r2SCAN gives tin lead silicide (Sn2PbSi) (space group P-6m2, hexagonal) (under uniaxial strain of -1% in the [0001] direction) a DOS within ~0.2 eV of EF of 0.161 states/eV per atom, a strain energy Es of 0.748 meV per atom and a uniaxial tensile stress (negative in compression) of -0.836 GPa.
PBEsol predicts that intermetallic Ba2SrNa (space group P4mm, tetragonal) (in the unit cell of Ba2SrCa) has a DOS within ~0.2 eV of EF of 1.149 states/eV per atom, an avg. Fermi velocity vF of 2.895 10⁵ m/s, a ħω_p (directional average) of 2.510 eV, a Drude plasma frequency for light polarized in the basal plane of 2.727 eV, an intraband plasma frequency ωp (E ∥ c) of 2.007 eV and a ρ × λ (directional average) of 26.35 10⁻¹⁶ Ω m².
r2SCAN predicts that Sc2GeS (space group R-3m) has a DOS within ~0.2 eV of EF of 0.219 states/eV per atom and an avg. Fermi velocity vF of 5.189 10⁵ m/s.
PBEsol gives HfCdNAs (space group R-3m, rhombohedral) a DOS within ~0.2 eV of EF of 0.391 states/eV per atom.